When an O vacancy (charge 0; 1.4 Å into the amorphous SiO2 from the interface; nearest its centre are Si at 1.1 Å, Si at 1.4 Å and O at 2.2 Å) in a stack of SiO2/Si(001) (model 2) is calculated with PBEsol on HSE06 geometries (remark: atoms' shifts narrowly missed their lab check; one small model of the interface), the defect-induced initial-state Si 2p core-level shift for one atom 3.1 Å from the defect center is 0.11 eV, the defect-induced initial-state Si 2p core-level shift for one atom 3.2 Å from the defect center is 0.01 eV, the defect-induced initial-state Si 2p core-level shift for one atom 3.3 Å from the defect center is 0.14 eV, the defect-induced initial-state O 1s core-level shift for one atom 3.5 Å from the defect center is 0.00 eV, the defect-induced initial-state Si 2p core-level shift for one atom 3.7 Å from the defect center is 0.04 eV and the average initial-state O 1s BE shift due to the defect for 2 atoms 3.7 Å from its center is -0.04 eV.